Computed values

adsorbed HCN on Al/Ru-terminated RuAl(110) | RPBE//rev-vdW-DF2 (remark: the same calculation in rev-vdW-DF2 missed its lab check on binding energies) | adsorption Gibbs free energy ΔG_ads(T, p) at T = 200 °C and p = 10 Pa, harmonic approximation: -0.21 eV | adsorption Gibbs free energy ΔG_ads(T, p) at T = 300 °C and p = 10 Pa, harmonic approximation: 0.05 eV | adsorption Gibbs free energy ΔG_ads(T, p) at T = 400 °C and p = 10 Pa, harmonic approximation: 0.30 eV
the reaction Al(C2H5)2I* → Al(C2H5)I* + C2H5* on Al-terminated D023-ZrAl3(110) | RPBE//rev-vdW-DF2 (remark: no saddle, as the path falls straight to the products; a reactant or product has no intact minimum; further bonds break past the saddle) | apparent barrier along the proposed path, referenced to the gas-phase reactant: -0.65 eV
clean (001) surface of monoclinic HfO2, ordered monolayer of the phosphonic acid C6H2F5O3P (R-PO(OH)2 → RPO3H* + H*, R = pentafluorophenyl, H* on a surface anion) | r2SCAN+rVV10 on rev-vdW-DF2 geometries (remark: not checked against measurements; the surface may rebuild to a lower form; a small difference, which magnifies errors; at one density or more, protons moved, so the layer isn't quite the equation's product; at one density or more, includes a rearrangement of the surface) | ΔE_rxn per additional molecule for a coverage change from 2.53 to 3.79 nm⁻² (exothermic if negative): -3.1 eV
Ta in Im-3m, in tension along [110], other stresses relaxed | PBEsol (remark: past the first instability in r2SCAN) | σ_true at 7.5% tensile strain: 11.6 GPa
one P atom adsorbed on bare β-Mo2N-type tetragonal W2N(001) | transition-state theory on RPBE with rev-vdW-DF2's prefactor (remark: the same calculation in r2SCAN+rVV10 missed its lab check on barriers; the surface is metastable, as it has a lower form) | surface-diffusion hop rate per path, second-lowest-barrier direction, 25 °C: 3.9e-26 s⁻¹ | surface-diffusion hop rate per path, second-lowest-barrier direction, 100 °C: 1.8e-18 s⁻¹ | surface-diffusion hop rate per path, second-lowest-barrier direction, 250 °C: 9.8e-10 s⁻¹ | surface-diffusion hop rate per path, second-lowest-barrier direction, 400 °C: 6.9e-05 s⁻¹
the reaction Co(CO)3(NO)* → Co(CO)2(NO)* + CO* on Co/Si-terminated CoSi(100) precovered with 6.8 Cl per nm², 1.17 nm² cell | harmonic transition-state theory on r2SCAN+rVV10//rev-vdW-DF2 (remark: the same calculation in rev-vdW-DF2 missed its lab check on clean surfaces' barriers; the surface itself rearranges; a bond is so stretched that an adsorbate may be little more than its pieces; the layer rearranges into a higher form than its reference, and a lower one may exist; the slab's lower magnetic state isn't used; may be too fast, as any rise to the separated fragments isn't counted) | lg(k_fwd/s⁻¹) at 200 °C: -0.2 | lg(k_fwd/s⁻¹) at 300 °C: 2.4 | lg(k_fwd/s⁻¹) at 400 °C: 4.2
CH3CH(CH3)OH(ads) → CH3CH(CH3)O(ads) + H(ads) on Mo(110) at a Br precoverage of 5.3 nm⁻², supercell area of 1.12 nm² | optB88-vdW//rev-vdW-DF2 (remark: the same calculation in rev-vdW-DF2 missed its lab check on clean surfaces' barriers) | transition-state energy relative to that on the clean surface, both referenced to the gas phase: 0.41 eV
O vacancy with added H and F near the interface of orthorhombic Hf0.5Zr0.5O2(100) on amorphous SiO2, 0.7 Å beyond interface 1, inside orthorhombic Hf0.5Zr0.5O2 | r2SCAN (remark: one site in one model; a metastable level in HSE06; the same calculation in HSE06 missed its lab check) | (-1/-2) charge transition level above the VBM of orthorhombic Hf0.5Zr0.5O2: 4.33 eV
loss of one I atom from adsorbed SiF2I2 to the Si/Ti-terminated Ti5Si3(0001) surface, leaving SiF2I* and I* | rev-vdW-DF2 (remark: this method missed its lab check; the program warned about an electronic state; an adsorbate has partly split; it probably has a faster way to split) | activation energy (Ea) relative to the adsorbed reactant state: 0.15 eV
a-InZnO (In:Zn = 1:5), O atom (neighbours Zn at 1.98 Å (which has 2 O), Zn at 2.04 Å (4 O), Zn at 2.16 Å (4 O), In at 2.22 Å (5 O), Zn at 2.28 Å (4 O); 3.1 Å from the defect) at an O vacancy holding one H (charge 0; as H on metal; the missing O was bonded to 1 In and 3 Zn; nearest metals Zn at 1.7 Å, Zn at 2.0 Å, Zn at 2.2 Å, In at 2.7 Å and Zn at 3.2 Å) | HSE06 on r2SCAN geometries (remark: a learned potential made the glass) | spin-up minus spin-down s-electron count in the atomic PAW sphere: 0.007 electrons | on-site p spin magnetisation within the PAW radius: 0.056 electrons
H adatom on CH3CH(CH3)O-precovered, Al-terminated Al3Ti(110) (3.6 CH3CH(CH3)O per nm²), supercell area of 1.4 nm² | rev-vdW-DF2 (remark: this method missed its lab check on clean surfaces) | formation energy E_f with respect to gaseous H2: -0.35 eV | weakening of adsorption relative to the clean surface (positive if weaker): -0.20 eV
gas-phase reaction Hf(iBu)(OMe)3 → Hf(OMe)3 + iBu | PBE0-D3(BJ) (remark: not checked against measurements) | ΔS_rxn at 298 K and 1 bar: 205 J/(mol K)
hydroxylated α-cristobalite SiO2(101) (4.9 OH/nm², single silanols), etch step (*O)2SiCl2 + HCl(g) + H2O(g) → (*O)SiCl3 + *OH + H2O(g) (HCl breaking the Si-O back bond, with H2O as the proton's relay; once the site has reacted with 1 HCl), cell area 1.63 nm² | HSE06-D3(BJ)//r2SCAN+rVV10 with a CCSD(T) cluster correction (remark: not checked against measurements; a better way to the gas may need less) | desorption energy of the gas-phase product: 0.56 eV
TiSi2 in No. 70, Be diffusing by the vacancy mechanism, occupying the Si lattice site, associated with a missing Si atom, lattice constants in the order c > b > a | PBEsol on r2SCAN geometries (remark: not checked against measurements) | solute–vacancy binding energy (positive = attractive): 0.01 eV
ferroelectric o-phase (Pca21) ZrO2 (111) layer between two grounded Ru (0001) contacts, 6 cation planes thick, hcp Ru strained to fit the film, abrupt single-domain model, polarization counted from cubic fluorite, with 1/2 O removed and 1/2 N added for each outermost cation at its top interface, polarized toward the top interface | RPBE on r2SCAN+rVV10 geometries (remark: not checked against measurements; includes any change in the interface's reconstruction) | energy change from the stoichiometric interface (relative to O2 and N2 at 0 K, uncorrected): 1.99 eV per O replaced
fluorine-modified monolayer MoS2 with 5.7 F per nm², recoil ejection of MoF6S2 from the surface, 0.5506 eV of recoil energy imparted along the outward normal to the entire MoF6S2 moiety, attached via 1 Mo–S bond with its Mo lying 2.59 Å beneath the topmost atom, 1.40 nm² simulation cell, 0 K, single run | r2SCAN molecular dynamics | ΔE_pot(t = 86.5 fs): 0.14 eV | ΔE_pot(t = 191.11 fs): 0.28 eV | ΔE_pot(t = 338.22 fs): 0.36 eV